compound  functional  remark  log10 of the rate constant in cm³ molecule⁻¹ s⁻¹ (100 °C, high-pressure limit)  log10 of the rate constant in cm³ molecule⁻¹ s⁻¹ (200 °C, high-pressure limit)  log10 of the rate constant in cm³ molecule⁻¹ s⁻¹ (300 °C, high-pressure limit)  log10 of the rate constant in cm³ molecule⁻¹ s⁻¹ (400 °C, high-pressure limit)
gas-phase reaction of Ir(CH<sub>2</sub>CHCH<sub>2</sub>)(CO)<sub>3</sub> with N<sub>2</sub>H<sub>4</sub> giving the oxidative-addition product Ir(CH<sub>2</sub>CHCH<sub>2</sub>)(NH<sub>2</sub>)<sub>2</sub>(CO)<sub>3</sub>  transition-state theory with Eckart tunneling on r2SCAN-D4//ωB97X-D3(BJ)  the same calculation in ωB97M-V missed its lab check on rates; may be far slower at low pressure  -43.6  -37.1  -32.8  -29.7